{"compound": "rhombohedral Sr3NiIrO6", "space_group": "R-3c, no. 167", "method": "r2SCAN", "remark": "the magnetic order is undecided", "magnetic moment per atom [μ_B/atom]": 0.00}
{"compound": "In3Te4", "space_group": "R-3m", "method": "r²SCAN, for the best-conducting or the mean polarisation", "remark": "above a zero of ε1 at 0.91 eV that is too damped to count", "Epl of the lowest plasmon mode (best-conducting or average polarization) [eV]": 14.53}
{"compound": "Hf5In", "space_group": "Cmmm", "method": "Eliashberg theory (on r²SCAN's linear response, with PBEsol's spin-orbit correction)", "coherence length ξ of the defect-free superconductor from r2SCAN, with any correction for spin-orbit interaction [nm]": 22, "λ⟨ω²⟩ (r2SCAN, with any SOC correction) [meV²]": 140, "r2SCAN logarithmically averaged phonon energy ħω_log, with the spin-orbit coupling correction if any [meV]": 10.3}
{"compound": "orthorhombic ThNiSi2", "space_group": "Cmcm, no. 63", "method": "the bands' velocities (r²SCAN, with PBEsol's spin-orbit correction)", "plasma frequency (r2SCAN, with any SOC correction) [eV]": 3.59}
{"compound": "orthorhombic ZrFe3Ge2", "space_group": "Pmmn, no. 59", "system": "wavelength: 633, thickness: 10", "method": "r2SCAN", "a* − b*": -2.2}
{"compound": "tetragonal La4GeP2", "space_group": "I-42d, no. 122", "method": "r²SCAN+rVV10", "theoretical band gap [eV]": 0.00}
{"compound": "monoclinic SrCu3As2", "space_group": "C2/m, no. 12", "method": "r2SCAN", "electron-phonon resistivity at 300 K [μΩ cm]": 46.1}
{"compound": "tetragonal CaTa2Al4", "space_group": "I4/mmm, no. 139", "system": "(112) facet", "method": "r2SCAN", "surface energy γ [J/m²]": 1.71}
{"compound": "AgCd2AlS4", "space_group": "Pmn21", "method": "r²SCAN+rVV10", "D_calc [g cm⁻³]": 4.41, "formation energy with respect to competing phases [meV atom⁻¹]": -2, "E_coh [eV atom⁻¹]": 3.58}
{"compound": "tetragonal LiCa2CuN2", "space_group": "P42/mnm, no. 136", "method": "DD-r²SCANH with spin-orbit coupling", "offset of the lowest direct gap above the band gap computed with DD-r²SCANH [eV]": 0.00}
{"compound": "orthorhombic V5Cr", "space_group": "Cmmm, no. 65", "system": "(150) facet", "method": "r²SCAN+rVV10", "E_vac − EF [eV]": 3.86}
{"compound": "trigonal MnAs2O6", "space_group": "P-31m, no. 162", "method": "r²SCAN+U", "D_calc [g cm⁻³]": 5.29, "formation energy with respect to competing phases [meV atom⁻¹]": -57}